## freestanding (210)-oriented film of rocksalt MgO (Fm-3m, 16 cation layers thick), 2×1 cell, with 2 H2O taken up on each face per 39 Å² cell
r²SCAN+rVV10 results
remark: not checked against measurements
average bond length of 5-fold coordinated surface O: 2.06 angstrom
mean Bader charge of 5-coordinate oxygen at the surface: -1.65 e
avg. M–OH bond length (surface OH, bound to 2 cations): 2.02 angstrom
average Bader charge on surface OH groups coordinated to 2 metal atoms: -0.84 e
avg. M–OH bond length (surface OH, bound to 4 cations): 2.10 angstrom
average Bader charge on surface OH groups coordinated to 4 metal atoms: -0.87 e